Calculated properties

Compound & System & Theory & Remark & Result \\
\hline
gaseous SiCl(C2H4) & name: chloro(ethylene)silicon & ωB97M-V//ωB97X-D3(BJ) & not checked against measurements & adiabatic electron affinity EA_ad 2.27 eV \\
gaseous AlBr2(NCMe) & name: (acetonitrile)dibromoaluminium & ωB97M-V//ωB97X-D3(BJ) & not checked against measurements & AEA (anion consists of loosely bound fragments) 2.28 eV \\
gaseous CH2NHMe & name: methylaminomethyl radical & CCSD(T)//ωB97X-D3(BJ) & more diffuse functions might bind the anion more; the ion is at best metastable & adiabatic electron affinity EA_ad -0.41 eV \\
gaseous Fe(PF3)3 & name: tris(trifluorophosphine)iron & B2GP-PLYP-D3(BJ)//ωB97X-D3(BJ) & not checked against measurements; spin-contaminated; a ground state's spin is unsure & adiabatic electron affinity EA_ad 2.24 eV \\
gaseous Hf(NMe2)2(NEtMe) & name: bis(dimethylamido)(ethylmethylamido)hafnium & r2SCAN-D4//ωB97X-D3(BJ) & not checked against measurements; more diffuse functions might bind the anion more & adiabatic electron affinity EA_ad 0.07 eV; anion VDE 0.14 eV \\
gaseous Ni(EtCp) & name: (ethylcyclopentadienyl)nickel & ωB97M-V//ωB97X-D3(BJ) & not checked against measurements; a ground state's spin is unsure & adiabatic electron affinity EA_ad 0.59 eV; anion VDE 0.79 eV \\
gaseous SiHMeCl & name: chlorohydrido(methyl)silicon & CCSD(T)//ωB97X-D3(BJ) & - & adiabatic electron affinity EA_ad 1.66 eV \\
gaseous V(OH)2 & name: dihydroxovanadium & ωB97M-V//ωB97X-D3(BJ) & not checked against measurements; a ground state's spin is unsure; spin-contaminated & adiabatic electron affinity EA_ad 0.29 eV; anion VDE 0.26 eV \\
gaseous Ta(NMe2)5 & name: pentakis(dimethylamido)tantalum (PDMAT) & B2GP-PLYP-D3(BJ)//ωB97X-D3(BJ) & not checked against measurements; the ion is at best metastable & adiabatic electron affinity EA_ad -0.37 eV; anion VDE 0.13 eV \\
gaseous HOPO2OH & - & ωB97M-V//ωB97X-D3(BJ) & not checked against measurements & adiabatic electron affinity EA_ad 4.20 eV \\
gaseous GaMe2(CH2SiMe3) & name: dimethyl(trimethylsilylmethyl)gallium & PBE0-D3(BJ)//ωB97X-D3(BJ) & not checked against measurements; the ion is at best metastable & adiabatic electron affinity EA_ad 0.01 eV; anion VDE 0.78 eV \\
gaseous CF2CI & - & ωB97M-V//ωB97X-D3(BJ) & not checked against measurements & adiabatic electron affinity EA_ad 2.63 eV \\
gaseous CH3NNH2 & - & ωB97M-V//ωB97X-D3(BJ) & not checked against measurements; the ion is at best metastable & adiabatic electron affinity EA_ad -0.16 eV \\
gaseous SiCl2(OPh) & name: dichloro(phenoxo)silicon & ωB97M-V//ωB97X-D3(BJ) & not checked against measurements & adiabatic electron affinity EA_ad 2.91 eV \\
gaseous Si(nBu)F2 & name: butyldifluorosilicon & r2SCAN-D4//ωB97X-D3(BJ) & this method's mean absolute error is over its lab check's limit & adiabatic electron affinity EA_ad 1.42 eV \\
gaseous SnH3(OH) & name: trihydrido(hydroxo)tin & B2GP-PLYP-D3(BJ)//ωB97X-D3(BJ) & not checked against measurements; the ion is at best metastable & adiabatic electron affinity EA_ad -0.13 eV; anion VDE 1.28 eV \\
gaseous MnCpF & name: (cyclopentadienyl)fluoromanganese & B2GP-PLYP-D3(BJ)//ωB97X-D3(BJ) & not checked against measurements; a ground state's spin is unsure; the ion may have a lower form & adiabatic electron affinity EA_ad 0.28 eV; anion VDE 1.41 eV \\
gaseous SiF4(PMe3) & name: tetrafluoro(trimethylphosphine)silicon & B2GP-PLYP-D3(BJ)//ωB97X-D3(BJ) & not checked against measurements; the ion is at best metastable; a dipole-bound anion wouldn't show in this basis & AEA (anion consists of loosely bound fragments) -0.33 eV \\
gaseous IrCl & name: iridium monochloride & r2SCAN-D4//ωB97X-D3(BJ) & not checked against measurements; includes a large, rough spin-orbit shift; a ground state's spin is unsure & adiabatic electron affinity EA_ad 1.94 eV; anion VDE 2.22 eV \\
gaseous AlMeCl2 & name: dichloro(methyl)aluminium & CCSD(T)//ωB97X-D3(BJ) & not checked against measurements & adiabatic electron affinity EA_ad 0.81 eV; anion VDE 1.92 eV \\
gaseous ScH(OH) & name: hydrido(hydroxo)scandium & ωB97M-V//ωB97X-D3(BJ) & not checked against measurements & adiabatic electron affinity EA_ad 0.60 eV \\
gaseous GaMe(OH2) & name: aqua(methyl)gallium & PBE0-D3(BJ)//ωB97X-D3(BJ) & not checked against measurements; more diffuse functions might bind the anion more; the ion is at best metastable; a dipole-bound anion wouldn't show in this basis & AEA (anion consists of loosely bound fragments) 0.16 eV \\
gaseous ZnMe(SiH3) & name: methyl(silyl)zinc & PBE0-D3(BJ)//ωB97X-D3(BJ) & not checked against measurements; the ion is at best metastable & adiabatic electron affinity EA_ad 0.00 eV; anion VDE 0.60 eV \\
gaseous CF3CH2 & name: 2,2,2-trifluoroethyl radical & PBE0-D3(BJ)//ωB97X-D3(BJ) & this method's mean absolute error is over its lab check's limit & adiabatic electron affinity EA_ad 1.31 eV \\